DFT results

Crystal & Space group & Case & Functional & Remark & Result \\
\hline
Ca4Ga6O13 & I-43m, #217 & (2 1 1) surface & r2SCAN & - & γ_surf 1.17 J m⁻² \\
NdTaO4 & C2/c & (010) surface, against: SiC & HSE06, as a correction to r²SCAN & 4f levels left out & ionization energy (HSE06) 8.17 eV; electron affinity (EA) from the HSE06 hybrid functional 2.51 eV \\
Ga31ZrO48 & Cm, #8 & - & r2SCAN & - & shear modulus μ 77 GPa; elastic modulus 202 GPa \\
Cu4MgBeSi2Te8 & P-4, #81 & - & r²SCAN+rVV10 & - & net magnetization 0.00 μB/atom \\